{"compound": "one Pb atom on a substrate-free 1H-WSe2 single layer with an isolated Se vacancy in the upper atomic plane of Se", "system": "adatom arriving from the upper side, at its relaxed position, 80-atom periodic layer", "method": "HSE06+rVV10 on r²SCAN+rVV10 geometries", "E_HOMO − E_vac (atom side) [eV]": -5.17, "ε_LUMO relative to E_vac on the atom's side [eV]": -4.21}